* amorphous SiO2 with 4.1×10¹⁴ OH/cm², bis(cyclopentadienyl)cobalt adsorbed on a full inhibitor layer of bis(dimethylamino)dimethylsilane (bound by SiMe2(NMe2)2 + H* → SiC4H12N* + C2H7N; 2.1 per nm²), less one molecule per cell,, surface cell area 1.45 nm²: transition-state theory on optB88-vdW//r2SCAN+rVV10 (remark: not checked against measurements; one patch of a glass that a learned potential made; the reference layer relaxed to a lower form; the slab has a lower form; with estimated vibrations) Ea(molecular desorption, 250 °C) in the Arrhenius rate law 0.82 eV, decadic logarithm of the molecular desorption rate constant in s⁻¹ at 150 °C 6.3, decadic logarithm of the molecular desorption rate constant in s⁻¹ at 250 °C 8.2, decadic logarithm of the molecular desorption rate constant in s⁻¹ at 350 °C 9.5
* dangling bond on an N atom bonded to three Al, near the Al2O3–Al0.25Ga0.75N(0001) interface, 1.1 Å into the Al0.25Ga0.75N from interface 2, the N face, (000-1), of Al0.25Ga0.75N against Al2O3, total charge +1, reaction: among the atoms of N-H + H on an anion, a step that breaks N-H, Al-O and O-H and forms N-H and O-H: r2SCAN + transition-state theory with a kT/h prefactor (remark: one path at one site in one model; a more direct path may be much lower; not checked against measurements) log10(kf/s⁻¹) with zero-point energy correction at 125 °C -10.6, log10(kf/s⁻¹) with zero-point energy correction at 400 °C -0.8, log10 of the ZPE-corrected reverse rate constant in s⁻¹ at 125 °C 1.1, log10 of the ZPE-corrected reverse rate constant in s⁻¹ at 400 °C 6.2
* Pt (space group Fm-3m), Mg on Pt's site next to a vacancy of Pt, in the lowest form on its migration path: GGA-PBEsol (remark: a rival form or path lies close; this method missed its lab check) defect relaxation volume -7.1 Å^3
* InSb (space group F-43m), Al_In at the (111) intrinsic stacking fault, defect charge 0, its bulk site taken as zero: PBEsol on rescaled r2SCAN geometries (VASP) (remark: not checked against measurements) site energy ΔE in a hexagonal (h) stacking environment, 0.5 Å from the centre of the planar defect towards the cation-terminated face 0.010 eV, relative defect energy ΔE at a hexagonal (h) site 3.3 Å from the fault mid-plane towards the anion-polar face 0.014 eV, site energy at 4.3 Å from the fault center toward the cation face (cubic stacking) 0.001 eV
* aqueous oxidation of the Si-H bond of Si(SiH3)(NH2)(OH)-H (a cluster model of silicon with nitrogen) by peracetic acid, multistep oxidation in 1 M etchant with 3 extra explicit solvent waters: ωB97M-V/SMD//B3LYP-D4 (remark: this method missed its lab check) Gibbs free energy of the reactant complex relative to the separated reactants at 25 °C 28.4 kJ mol⁻¹, G_rel of the 1st TS (forming Si–O bond, 25 °C, zero at separated reactants) 35.1 kJ mol⁻¹, free energy ΔG of the reaction intermediate referenced to infinitely separated reactants (adduct, 25 °C) -9.6 kJ mol⁻¹, free energy of the second transition state (formation of the H-O bond with cleavage of the Si-H and O-O bonds) with respect to the isolated reactants at 25 °C 46.7 kJ mol⁻¹, ΔG of the product complex vs. separated reactants (25 °C) -457.9 kJ mol⁻¹
* bare RuAl (110) substrate, surface Ru atom (bonded to 6 Al and 4 Ru, and to C of the adsorbate; 0.1 Å above the adsorbate-free surface's top heavy atom) beside reacted COS (split into CO (on Ru) and S (on Al and Ru)), adsorbed at an areal density of 1.00/nm²: RPBE ΔSCF on r2SCAN+rVV10 geometries (remark: its lab check passed, but had no case like this; its calibration, in a metal, may not carry over; other products may be lower) binding energy Eb of the ruthenium 3d5/2 level with respect to the Fermi energy after calibration to one experimental line 279.27 eV
* corundum (Al2O3), N_i, charge +2, spin 1/2, about C1 symmetry, nucleus: O with 4 Al at 1.87 to 2.00 Å, 2.32 Å from the atom with the most spin: r2SCAN on HSE06 geometries (remark: a lower, rearranged state exists; in a test radical the isotropic part was over 25% off the all-electron value) ¹⁷O Fermi contact term -15.8 MHz, anisotropic part b of the ¹⁷O hyperfine interaction (A∥ = a_iso + 2b) -10.2 MHz
* amorphous 10:1:1 indium-gallium-zinc oxide, O atom (bonded to 4 In at 2.05 to 2.30 Å), pristine structure from quench run 4: r²SCAN (remark: such values missed their lab check; a learned potential made the glass) ¹⁷O C_Q 1.83 MHz, EFG tensor asymmetry 0.58
* the gas-phase reaction Pd(allyl)2 → Pd(allyl) + allyl: PBE0-D3(BJ) (remark: not checked against measurements) ΔH_diss(298 K) of the bond 288.9 kJ mol⁻¹, ΔS(298 K, 1 bar) for the reaction 208 J/(mol K)
* gas-phase reaction SnMe3(NMe2) → SnMe2(NMe2) + Me: a collision-limit estimate on PBE0-D3(BJ) (remark: not checked against measurements) log10(k∞,max/s⁻¹) at 200 °C -11.0, log10(k∞,max/s⁻¹) at 300 °C -5.9, log10(k∞,max/s⁻¹) at 400 °C -2.3
* bare a-InGaZnO4, Cl atom (bonded to Si) of intact adsorbed SiH2Cl2, adsorbed at an areal density of 0.86/nm²: r2SCAN on r2SCAN+rVV10 geometries (remark: one small patch, and a learned potential made the glass; at best metastable, as a reacted form is lower) Q_Bader of Cl (ground state) -0.74 e, final-state partial charge on Cl from Bader analysis, including the charge of the core hole 0.01 e, number of electrons gained by the adsorbate on core-hole formation from Bader analysis, which overestimates the charge transfer 0.12
* decomposition of chemisorbed or physisorbed CH3CH2CHC to surface-bound CH3CHCHC and H on Al/Ir-terminated IrAl(110): harmonic transition-state theory on r2SCAN+rVV10//rev-vdW-DF2 (remark: the same calculation in rev-vdW-DF2 missed its lab check on barriers) log10 of the forward rate constant in s⁻¹ at 200 °C 7.7, log10 of the forward rate constant in s⁻¹ at 300 °C 8.5, log10 of the forward rate constant in s⁻¹ at 400 °C 9.1, base-10 logarithm of the per-site reverse rate constant in s⁻¹ at 300 °C and unit coverages 7.5